| crystal | symmetry | method | bulk modulus [GPa] |
|---|---|---|---|
| intermetallic CaIrGa3 | I4mm | DFT (r2SCAN) | 82 |
| Rb2TcF6 | P-3m1 | DFT (r2SCAN) | 30 |
| NaGdTiO4 | Pbcm | DFT (r2SCAN) | 118 |
| lanthanum zinc nitride La3ZnN | Pnma | r²SCAN+rVV10 | 66 |